First-principles data

## clean Si(001)-2×1, band of the antisymmetric Ge-H stretch of GeH3 bonded to Ge (2 modes per cell) at the reacting site after the step GeH4(g) → GeH3* + H* (at neighbouring atoms of two dimers in one row (bare Ge and bare Ge)), 2.4 nm² cell
rev-vdW-DF2 results
remark: not checked against measurements; the product may have lower forms
absolute IR intensity A per cell (E-field perpendicular to the surface): 11 km/mol

## hydroxylated monoclinic HfO2(-111), with 2.3 terminal OH and 2.3 bridging OH per nm², band of the antisymmetric Hf-O stretch of O bonded to two Hf (mixed with the antisymmetric Hf-O stretch of O bonded to three Hf; one mode per cell) at the reacting site after the step (O)2HfCl2* + H2O → (O)2HfCl(OH)* + HCl (earlier: HfCl4 binds at O-H and loses Cl as HCl, then the grafted group loses Cl as HCl to another O-H), 1.3 nm² cell
GGA-PBEsol results
remark: not checked against measurements; the product may have lower forms
absolute IR intensity A per cell (E-field perpendicular to the surface): 3.0 km/mol

## H-terminated Ge(001)-(2×1), band of the bend of H bonded to two Ge (mixed with the bend of GeH bonded to two Ge; the lower in wavenumber of 2 such; one mode per cell) at the reacting site after the step H* + H* → H2(g) (with both atoms from the first of two neighbouring top atoms that aren't dimerised (GeH-H and GeH-H); each site atom also has an outer H), in-plane cell area of 2.6 nm²
GGA-PBEsol results
remark: not checked against measurements; the product may have lower forms
absolute IR intensity A per cell (E-field perpendicular to the surface): 0.0 km/mol

## OH-terminated amorphous SiO₂ (4.1 OH nm⁻²), band of the antisymmetric deformation of CH3 bonded to N (the lower in wavenumber of 2 such; 2 modes per cell) at the reacting site after the step O-H* + O-Hf(NEtMe)3* → (O)2Hf(NEtMe)2* + HNEtMe (earlier: Hf(NEtMe)4 binds at O-H and loses NEtMe as HNEtMe), in-plane cell area of 1.5 nm²
GGA-PBEsol results
remark: not checked against measurements; one small patch, and a learned potential made the glass; the product may have lower forms
absolute IR intensity A per cell (E-field perpendicular to the surface): 7.3 km/mol

## 4H-SiC(0001) slab with one H adsorbed on every first-layer Si atom, band of the bend of SiH bonded to three C (6 modes per cell) at the reacting site after the step Si-H* + SiMe3(NMe2) → Si-SiMe3* + HNMe2, in-plane cell area of 1.0 nm²
r2SCAN+rVV10 results
remark: not checked against measurements; the product may have lower forms; less sure, as it couples to atoms that were held
absolute IR intensity A per cell (E-field perpendicular to the surface): 0.4 km/mol

## Si0.5Ge0.5(100)-(2×1), with one H on each dimer atom, band of the symmetric C-H stretch of CH3 bonded to N (6 modes per cell) at the reacting site after the step Si-H* + Hf(NMe2)4 → Si-Hf(NMe2)3* + HNMe2, 1.2 nm² cell
rev-vdW-DF2 results
remark: not checked against measurements; one random arrangement of the alloy; the product may have lower forms
absolute IR intensity A per cell (E-field perpendicular to the surface): 63 km/mol

## bare AlN(10-10), band of the Al-O stretch of O bonded to Al and Mo (mixed with the Mo-O stretch of O bonded to Al and Mo; motion of the slab's own bonds; one mode per cell) at the reacting site after the step MoO2Cl2 → MoO2Cl* + Cl*, in-plane cell area of 0.9 nm²
GGA-PBEsol results
remark: not checked against measurements; the product may have lower forms
absolute IR intensity A per cell (E-field perpendicular to the surface): 12 km/mol

## β-Si₃N₄(0001) surface terminated with 6.0 NH₂ and 6.0 NH per nm², band of the Si-N stretch of NH2 bonded to Si (mixed with the motion of the slab's own bonds; 2 modes per cell) at the reacting site before the step N-H* + HfCp(NMe2)3 → N-Hf(C5H5)(NMe2)2* + HNMe2, in-plane cell area of 1.5 nm²
GGA-PBEsol results
remark: not checked against measurements; rough, from few k-points
in-plane IR intensity per cell (x + y): 210 km/mol

## hydroxylated alpha-Al₂O₃ (0001) carrying 15.3 × 10¹⁴ bridging OH/cm², band of the bend of OH bonded to two Al and Hf (the higher in wavenumber of 2 such; 2 modes per cell) at the reacting site before the step O-H* + O-HfCl3* → (O)2HfCl2* + HCl (earlier: HfCl4 binds at O-H and loses Cl as HCl), in-plane cell area of 1.4 nm²
r2SCAN+rVV10 results
remark: not checked against measurements
absolute IR intensity A per cell (E-field perpendicular to the surface): 120 km/mol

## GaN(0001) with a full mixed monolayer on the first-layer Ga atoms (75% NH₂, 25% NH₃), band of the wag of NH2 bonded to Ga (mixed with the rock of NH2 bonded to Ga; the highest in wavenumber of 3 such; 6 modes per cell), in-plane cell area of 1.0 nm²
GGA-PBEsol results
remark: not checked against measurements; the slab has an unscreened polarization field
absolute IR intensity A per cell (E-field perpendicular to the surface): 59 km/mol

## pristine Ru(0001) slab, band of the skeletal bend at N bonded to two C and two Ru (mixed with the skeletal bend at Ru bonded to N and 9 Ru; the 3rd highest in wavenumber of 3 such; one mode per cell) at the reacting site before the step NMe2* + H* → HNMe2 (earlier: HNMe2 dissociates at a bond to H), in-plane cell area of 1.0 nm²
rev-vdW-DF2 results
remark: not checked against measurements
absolute IR intensity A per cell (E-field perpendicular to the surface): 0.0 km/mol